DFT results

1. InB5N3P3 (space group Cm): DFT-r2SCAN mean distance from the In site to its 5 nearest neighbours 2.765 Å